Q: What does LAK on r2SCAN geometries give for an O atom (bonded to 1 In, 1 Ga and 1 Zn at 1.91 to 2.04 Å) in underdense amorphous InGaZnO₄ of density 5.53 g/cm³ (defect-free, quenched sample 6) (remark: such values missed their lab check; a learned potential made the glass; the sign means little, as η is near 1)?
A: The oxygen-17 quadrupolar coupling C_Q is 4.18 MHz.